Calculated properties

crystal; case; method; remark; quadrupole coupling C_Q of ¹⁷O [MHz]; field-gradient asymmetry η
amorphous InGaZnO4 (cooled at 270 K/ps); "O atom (bonded to 1 In, 2 Ga and 1 Zn; 2.90 Å from the defect) at interstitial H (charge +1; as a hydroxyl; nearest metals Ga at 2.4 Å, Zn at 2.6 Å, Ga at 2.6 Å, In at 2.7 Å and In at 2.7 Å)"; r2SCAN meta-GGA; "such values missed their lab check; a learned potential made the glass"; -3.01; 0.88